We ran r2SCAN on Li substituting for C in a sheet of C (1.39% Li) (remark: doubtful) and found that its computed maximum gap around the Fermi energy is 0.248 eV.